With PET-OMAD-S (machine-learned potential), we obtain for La2Al3C (space group Imm2) an atomic volume of 20.7 Å3/atom. With r²SCAN, we obtain for Ti2Bi5Se12 (space group C2/m) a crystal density of 6.594 g/cc, a ⟨dNN⟩ of 2.703 angstrom, an a of 16.29 angstrom, a lattice parameter b of 7.426 angstrom, a lattice constant c of 9.012 angstrom and a lattice angle β of the conventional cell of 105.2 deg. With r2SCAN+rVV10, we obtain for MnGe2SeTe2 (space group P3m1) (remark: not the ground state) an E_f of -0.25 eV atom⁻¹. With PET-OMat-S+D3(BJ) (machine-learned potential), we obtain for HfZrS3Se (space group Pm) (remark: without LO-TO splitting) a maximum zone-center phonon frequency (no LO-TO splitting) of 319 cm⁻¹.